crystal; space group; case; theory; remark; result
ordered Cd₀.₅Zn₀.₅S₀.₇₅Te₀.₂₅; P3m1; Bi replacing Te (BiTe) (next to 1 Cd and 3 Zn), 1 of 6 replaced; DFT (PBEsol); -; ΔE_sub 1.67 eV
ordered SnS₀.₅Se₁.₅; P3m1; -; r2SCAN+D3(BJ); -; "a 3.784 Å; unit-cell parameter c 24.62 Å"
TiV2WSi2; Pm; -; r2SCAN meta-GGA; -; volume per atom 13.9 Å3/atom
niobium(II) sulfide; P3m1; Bi replacing Nb (BiNb), 1 of 18 replaced; HSE06 hybrid DFT; -; ΔE_sub 4.84 eV
Co₃Rh₂Ru₂ (11-20); R3m; film thickness 6.5 Å; r2SCAN meta-GGA; doubtful; total magnetic moment per atom 0.99 μ_B/atom
Si₂GeO₆; Cm; -; DFT (PBEsol); -; "Hill shear modulus 125.7 GPa; Hill-averaged Young's modulus 317.0 GPa; enthalpy of mixing ΔH_mix from the C2/m end members GeO₂ and SiO₂ 20.48 meV per atom; Poisson's ratio ν_H in the Hill approximation 0.261; v_L (polycrystal) 9.095 km/s; S-wave velocity of the polycrystalline material 5.174 km/s"
Ni₃MgF₈; R-3m; freestanding sheet, layer number N = 1; PBEsol+DMFT; -; "largest lasting magnetic moment of any d shell in the paramagnetic regime 1.932 Bohr magnetons; max. d-shell μ_inst 1.949 Bohr magnetons"
gittinsite (ZrCaSi₂O₇); -; B replacing Si (BSi), 1 of 6 replaced; r2SCAN meta-GGA; -; "calculated largest eigenvalue gap in the neighborhood of the Fermi level 4.092 eV; calculated E_LUMO − E_HOMO 0.916 eV"
Zr3GeN; Cmcm; O substituting for N, 1 in 6; r2SCAN meta-GGA; -; "a 3.511 Å; b-axis length 11.15 Å; unit-cell parameter c 8.619 Å; mean dopant–neighbour distance over the 6 closest atoms 2.326 Å; relative change in mean atomic volume -0.118 %"
BiAcNa₂Se₄; P2/m; neutral Se monovacancy (VSe) (next to 1 Ac, 2 Bi and 3 Na), 32-atom cell, chemical potentials of the pure elements; MACE-MPA-0+D3(BJ) (machine-learned potential); -; formation energy 2.85 eV
ordered Ga₀.₆Al₀.₄P₀.₆Sb₀.₄; Cm; S replacing P (SP) (site 2 of 2), 1 of 9 replaced; HSE06 hybrid DFT; -; ΔE_sub 0.61 eV
Mn3Co4Ga; I4/mmm; -; DFT (PBEsol); doubtful: it relaxed to a cell whose proportions differ from the given one's by over 8%; total magnetic moment per atom 1.50 μ_B/atom
CuAg₈; -; (100)-oriented film, t_film ≈ 9 Å, surface ∥ parent {731}_cubic, outermost Ag → Pd; BEEF-vdW; -; electron work function 4.72 eV
Ca₄NAsTe; Cmcm; -; HSE12; -; "calculated largest eigenvalue gap in the neighborhood of the Fermi level 1.790 eV; calculated E_LUMO − E_HOMO 1.790 eV"
ordered Hf₀.₅Zr₀.₅As₀.₅P₀.₅; P6₃mc; Nb replacing Zr (NbZr), 1 of 8 replaced; HISS; -; average DOS within approximately ±0.4 eV of the Fermi level 0.212 states/eV per atom
Pd₃Fe; I4/mmm; -; MEAM (force field); -; volume per atom 14.2 Å3/atom